Simulation summary

| Formula | Symmetry | Case | Theory | Mean distance to the nearest neighbour [Å] | Distance between the film's outermost nuclei [Å] | Shortest distance between two atoms [Å] |
|---|---|---|---|---|---|---|
| NiB | I4₁/amd | (110) surface plane, film thickness 6.2 Å | r²SCAN | 1.907 | 5.029 | 1.742 |
| Ni3AuInBi | P3m1 | (11-20) surface, 6.6 Å film | r²SCAN | 2.596 | 5.203 | 2.507 |
| BeCu | Pm3̄m | (110) surface plane, film thickness 3.8 Å | r²SCAN | 2.244 | 2.138 | 2.244 |
| K₂TiF₅ | Immm | (100) surface plane, film thickness 6.0 Å | r²SCAN | 2.104 | 4.112 | 1.901 |
| Au₃In₂Bi | Cmcm | (010) surface plane, film thickness 11.5 Å | GGA-PBEsol | 2.789 | 9.990 | 2.682 |
| MgZn₂S₂Te | Imm2 | (100) surface plane, film thickness 8.0 Å | HSE | 2.375 | 6.639 | 2.293 |
| Sc₅Fe | C2/m | (110) surface plane, film thickness 12.2 Å | r²SCAN | 2.596 | 11.51 | 2.121 |
| MoPt2-type WPt₂ | - | (010) surface plane, film thickness 5.9 Å | r²SCAN | 2.721 | 3.861 | 2.679 |
| β-TiCu₄ | - | (001) surface plane, film thickness 12.8 Å | r²SCAN | 2.504 | 11.47 | 2.446 |
| SrS3 | Aea2 | (010) surface, 8.1 Å film | HSE | 2.289 | 6.795 | 2.061 |
| LaSc2Rh9 | C2/m | (100) surface, 4.2 Å film | GGA-PBEsol | 2.548 | 2.413 | 2.447 |
| La₆Al₇ | R3̄m | (101̄1) surface plane, film thickness 9.9 Å | r²SCAN | 3.008 | 9.338 | 2.790 |